Neutral tin on the gold site (SnAu) (site 2 of 3) in Au5Cu3Sn8 (space group P-3m1) (48-atom cell, from the pure elements) was studied in PBEsol (remark: doubtful), where its formation energy equals 1.16 eV. Within r²SCAN, W6Mo3Cr3C7N5 (space group P1) (remark: doubtful: the cells may be in different spin or electronic states, so their differences needn't come from the stated change) is found to have a formation energy of -0.18 eV per atom. Cadmium on the gallium site (CdGa) (site 2 of 5) in Ba2CuGa7 (space group Cmm2) (1 in 21) was studied in r²SCAN (remark: doubtful), where its density of states within about 0.4 eV of the Fermi level equals 0.343 states/eV per atom. Within BEEF-vdW, CrSnO4 (space group I-4m2) (remark: doubtful: it includes the strain energy of another functional's geometry) is found to have a formation energy of -1.65 eV per atom.